Ta₂MoTe₆ (tantalum molybdenum telluride) [Cm] / HSE06 hybrid DFT / sizes of the largest moments within atomic spheres (Mo): 0.93 μB / sizes of the largest moments within atomic spheres (Ta): 0.14 μB
Li₄Er₃TmS₈ (lithium erbium thulium sulfide) [R-3m] / r2SCAN meta-GGA / energy above hull: 0.0 meV/atom / density: 4.99 g/cm³
NaBrO4·H2O [C2/c] / r2SCAN meta-GGA / mean Bader charge (Na): 0.90 e / mean Bader charge (H): 0.62 e / mean Bader charge (Br): 2.84 e / mean Bader charge (O): -1.00 e
Cs₂CuF₅ (cesium copper fluoride) [P4/mmm] / r2SCAN meta-GGA / energy of formation: -2.4 eV per atom
VSiF₆ [R-3] / HSE06 hybrid DFT / calculated least direct gap: 5.06 eV
Hf₃SnC (hafnium tin carbide) [Cmcm] / r2SCAN meta-GGA / volume: 18 Å³ per atom
Ag₃PuCl₂F₆ [C2/m] / r2SCAN+U / field gradient Vzz (Cl): -9.69 ×10²¹ V/m² / field gradient's asymmetry (Cl): 0.74 / quadrupole coupling size (Cl): 19.1 MHz / highest NQR line (Cl): 10.4 MHz
ZrNbRh₆ intermetallic [P6₃/mmc] / r2SCAN meta-GGA / energy of formation: -0.6 eV per atom
BaRhAg₂In₄ intermetallic [R-3m] / r2SCAN meta-GGA / mean Bader basin volume (Ba): 31.1 Å³ / mean Bader basin volume (Rh): 20.1 Å³ / mean Bader basin volume (Ag): 23.3 Å³ / mean Bader basin volume (In): 24.2 Å³
BaIr2In5 [Immm] / r2SCAN meta-GGA / states at Fermi level with spin-orbit coupling: 0.48 per eV per atom
Ba₃Ti₂₀O₄₀ (barium titanium oxide) [C2/m] / r2SCAN+U / magnetisation: 0.030 T
SrLaTi₂O₆ (strontium lanthanum titanium oxide) [I-42m] / r2SCAN+U / width of hyperbolic range: 0.00 eV / mean interband ε2 from 800 to 2500 nm: 0.59
RbAg₅Se₃ (rubidium silver selenide) [P4/nbm] / r2SCAN meta-GGA / energy of formation: -0.4 eV per atom
HfCoIr intermetallic [Imma] / r2SCAN meta-GGA / interband ε2 (3 eV): 17 / interband ε2 (5 eV): 10
K₂SnSi₃O₉ [R3] / r2SCAN meta-GGA / electrons per atom (filled shells, Si 3p): 0.9 / band centre from the valence band top (filled shells, Si 3p): -4.06 eV / electrons per atom (filled shells, O 2p): 5.2 / band centre from the valence band top (filled shells, O 2p): -2.27 eV
K₂HgTiO₄ (potassium mercury titanium oxide) [C2] / r2SCAN meta-GGA / distance to the next valence band: 0.51 eV